Crystal & Space group & Case & Theory & Remark & Result & measured \\
\hline
trigonal Y2InN3 & P-3m1, #164 & under an applied pressure of 15 GPa & GGA-PBEsol & without LO-TO splitting & highest zone-center phonon frequency 609 cm-1 & - \\
monoclinic CuSn2GeO4 & Cm, #8 & - & rev-vdW-DF2 & - & net magnetic moment 0.1 μB/atom & - \\
tetragonal Sr2NiCoO6 & P4/mmm, #123 & (100)-plane biaxial strain: -1.2% & GGA-PBE & - & volume 11 Å³/atom & - \\
monoclinic ZrPtS4 & P2/m, #10 & - & PBE+D3(BJ) & - & lattice constant a 5.626 Å; lattice constant b 3.608 Å; lattice constant c 5.826 Å; density 5.829 g/cm³; mean distance to the nearest neighbour 2.449 Å; β of the conventional cell 92.91 ° & - \\
rhombohedral SnGe4STe4 & R3m, #160 & (0001)-plane biaxial strain: +0.8% & rev-vdW-DF2 & - & lattice constant a 4.225 Å; lattice constant c 52.95 Å; density 5.792 g/cm³; mean distance to the nearest neighbour 2.841 Å; shortest distance from Te to its first shell of neighbours 2.858 Å; longest distance from Te to its first shell of neighbours 3.211 Å & - \\
orthorhombic InAuO & Cmme, #67 & under an applied pressure of 12 GPa & GGA-PBEsol & doubtful: it relaxed to a cell whose proportions differ from the given one's by over 8% & volume 16 Å³/atom & - \\
hexagonal Ag2CuNbO4 & P-6m2, #187 & - & GGA-PBE & doubtful & density of states within about 0.2 eV of the Fermi level 0.269 states/eV per atom & - \\
monoclinic In2GaN3 & Pm, #6 & uniaxially strained by -1.2% along [010] & GGA-PBEsol & - & longest distance from Ga to its first shell of neighbours 2.001 Å; mean transverse strain 0.345 % & - \\
trigonal Mo2SSe2Te & P3m1, #156 & (0001)-plane biaxial strain: +1% & LDA & without LO-TO splitting & highest zone-center phonon frequency 420 cm-1 & - \\
tetragonal Pb3ZrTi2O9 & P4/mmm, #123 & - & rSCAN & - & volume 13 Å³/atom & - \\
cubic FePt (iron platinum) & Pm-3m, #221 & - & GGA-PBEsol & not the ground state & lattice constant a 3.020 Å; density 15.12 g/cm³; mean distance to the nearest neighbour 2.616 Å; shortest distance from Pt to another atom 2.616 Å & FePt (tetraferroplatinum, tetragonal, P4/mmm): density 15.16 g/cm³ \\
Al2GaBAs4 & P-42m & +2.4% biaxial strain in the (001) plane & HSE06@PBE & - & calculated band gap 0.9 eV & - \\